DFT results

compound	case	theory	remark	result	experimental value
3C-gallium phosphide	substitutional Ti on the Ga site	r²SCAN with HSE06 band edges	less sure for a partly filled d or f shell; this method missed its lab check	transition level above valence band (+1/0) 0.83 eV; transition level below conduction band (+1/0) 1.43 eV; transition level above valence band (0/-1) 1.55 eV; transition level below conduction band (0/-1) 0.71 eV	GaP (F-43m): defect level above the valence band = 1 eV (for Ti, donor), defect level above the valence band = 1 eV (for Ti, donor, substitutional, DLTS and DLOS), defect level below the conduction band = 0.5 eV (for Ti, acceptor, substitutional, DLTS and DLOS), defect level below the conduction band = 0.5 eV (for Ti, acceptor)
gas-phase reaction B(hmds)3 → B(hmds)2 + hmds	hmds: bis(trimethylsilyl)amido	ωB97M(2)//PBE0-D3(BJ)	not checked against measurements	bond dissociation enthalpy at 298 K 451.0 kJ/mol	-